Computed values

La2MnTiS6 [Fm-3m] / PBEsol / atomic volume: 19 Å^3/atom
SnSrTi₂O₆ [P4mm, #99] / PBE / calculated E_g^dir: 2.179 eV
Tl₂AuInCl₆ [P3̄m1, #164] / PBE / density: 4.931 g/cm3 / average nearest-neighbor distance: 2.711 Å / a-axis lattice constant: 7.285 Å / lattice parameter c: 6.838 Å / average nearest-neighbor distance at the 6-coordinate Au site: 2.812 Å
MnAl2Te4 [Fmm2], -1.6% biaxial strain in the (001) plane / PBEsol / largest atomic spin magnetic moment: 3.977 μ_B
Au2ClI [Amm2] / revPBE (remark: doubtful: it includes the strain energy of another functional's geometry) / enthalpy of formation: 0.2 eV per atom
ordered MoS₀.₅Te₁.₅ [P3m1, #156], +2% biaxial strain in the (0001) plane / rev-vdW-DF2 (remark: doubtful) / energy difference ΔE with respect to the unstrained lattice: 9.204 meV atom⁻¹
Bi₂MnAlO₆ [R3, #146] / WC / calculated E_g: 0.0 eV
ScSbSe₂Te [R3m, #160] / PBE+D3(BJ) / enthalpy of formation: -0.8 eV per atom